C7H9CuIN in C2/c, no. 15 was studied in r2SCAN+rVV10, where its hole effective mass along the c axis equals 1.3 m0.
Within r2SCAN+rVV10 shifted to the HSE06 gap, NaH3S in Pmc21, no. 26 is found to have a long-wavelength refractive index of 1.53, a high-frequency relative permittivity of 2.34, a real refractive index (589 nm) of 1.56, a static electronic birefringence of 0.056, a birefringence Δn at 589 nm of 0.056 and an Abbe's number of 25.
Within DFT-r2SCAN, Al6Cu3Sr2 in P-62m, no. 189 is found to have an avg. Bader vol. (Sr) of 18.7 Å3, an avg. Bader vol. (Cu) of 26.1 Å3 and an avg. Bader vol. (Al) of 17.1 Å3.
Within r2SCAN+U, V2Zn3Si4O14 in C2/c, no. 15 is found to have an effective density of states at the valence band edge at 300 K of 4.7e+20 per cm³, a separation of the two highest valence bands in the VBM spin channel of 0.07 eV and an E_VBM − E_VBM(opposite spin) of 2.21 eV.
Within DFT-r2SCAN, alpha-GaLiSiO4 is found to have an elastic shear modulus of 43.7 GPa, a tensile modulus of 114 GPa, a Poisson's ratio (μ) of 0.31, a density of 3.45 g/cc, a bulk modulus (K) of 97.8 GPa and a universal anisotropy index A^U of 0.37.
Within r2SCAN shifted to the HSE06 gap, LaKO2 in R-3m, no. 166 is found to have a direct-transition absorption onset at α = 1 × 10⁴ cm⁻¹ of 5.25 eV, a calculated absorption threshold measured from the band-gap energy of 0.02 eV, a direct-transition absorption onset at α = 10 × 10⁴ cm⁻¹ of 5.64 eV, a direct-transition absorption coefficient α(589 nm) of 0.00 per μm and an ideal PCE at 0.5 μm absorber thickness (direct transitions only) of 0.0 %.
RuTl2KCl6 in Pmmn, no. 59 was studied in r2SCAN+rVV10, where its average Bader charge of K equals 0.87 e, its average Bader charge of Tl equals 0.76 e, its average Bader charge of Ru equals 1.23 e and its average Bader charge of Cl equals -0.60 e.
Within DFT-HSE06, Cu2HgGeTeS3 in Cm is found to have a calculated band gap of 0.85 eV.
Within DFT-r2SCAN, AlGaV4N2 in P-6m2, no. 187 is found to have an elastic shear modulus of 124 GPa, a tensile modulus of 297 GPa, a Poisson's ratio (μ) of 0.19, a density of 5.86 g/cc, a bulk modulus (K) of 162 GPa and a universal anisotropy index A^U of 0.10.
Within DFT-r2SCAN, La2MgSn in P4/mmm is found to have a dNN(La–Mg) of 3.44 angstrom and a dNN(La–Sn) of 3.44 angstrom.
Pt2Co2GeSi in P4mm, no. 99 was studied in DFT-r2SCAN, where its magnetic moment equals 0.30 μB/atom.
Within DFT-r2SCAN, Au8PdCa3 in R3m, no. 160 is found to have a formation enthalpy of -0.56 eV per atom.
Within DFT-r2SCAN, Zn9Au3Y in C2/m, no. 12 is found to have a D(EF) with spin-orbit interaction of 0.35 per eV per atom.
Within DFT-r2SCAN, Rh4MgLa2Si3 in P-4m2, no. 115 is found to have a L* value of 75, a colour parameter a* of 0.00, a color parameter b* of 0.00 and a C* value in CIELAB color space of 1.
Within DFT-r2SCAN, Pt7CuBi2Sb2 in I4/mmm is found to have an ε′(633 nm) of -11 and a dielectric loss factor ε″ at 633 nm wavelength of 20.
Within DFT-r2SCAN, Rh4Cr3Ge in I4/mmm, no. 139 is found to have a calculated band gap of 0.00 eV.
La3Cu4P4 in Immm was studied in DFT-r2SCAN, where its ħω_p (intraband, unscreened) equals 2.65 eV, its lowest unscreened intraband plasma energy over electric-field directions equals 2.31 eV, its energy of the lowest plasmon mode equals 15.07 eV, its percentage of solar radiation absorbed by an opaque slab equals 54 %, its T_vis of a 10 nm film equals 29 % and its hyperbolic spectral bandwidth Δ(ħω) equals 0.00 eV.
Within DFT-r2SCAN, CuAcIO6 in C2, no. 5 is found to have a magnetic moment of 0.11 μB/atom.
AgBaSb2 in P4/nmm, no. 129 was studied in r2SCAN+rVV10, where its ε′(633 nm) equals 0.40 and its dielectric loss factor ε″ at 633 nm wavelength equals 3.6.
SrCaAu10 in Pmmm was studied in DFT-r2SCAN, where its L* value equals 81, its colour parameter a* equals 7, its color parameter b* equals 10 and its C* value in CIELAB color space equals 13.
Mn3CrP6O24 in R3, no. 146 was studied in r2SCAN+U, where its formation enthalpy equals -2.10 eV per atom.
Within r2SCAN+rVV10 shifted to the HSE06 gap, SnLiSbCl6 in P312, no. 149 is found to have a direct-transition absorption onset at α = 1 × 10⁴ cm⁻¹ of 3.11 eV, a calculated absorption threshold measured from the band-gap energy of 0.32 eV, a direct-transition absorption onset at α = 10 × 10⁴ cm⁻¹ of 3.55 eV, a direct-transition absorption coefficient α(589 nm) of 0.00 per μm and an ideal PCE at 0.5 μm absorber thickness (direct transitions only) of 3.1 %.
Within r2SCAN+rVV10, C12H16Br2O2 in P-1, no. 2 is found to have an atomic volume of 9.4 A^3/atom.
Within DFT-r2SCAN, MnCu8Zn2 in P-1 is found to have an elastic shear modulus of 52.0 GPa, a tensile modulus of 139 GPa, a Poisson's ratio (μ) of 0.34, a density of 8.67 g/cc, a bulk modulus (K) of 143 GPa and a universal anisotropy index A^U of 2.3.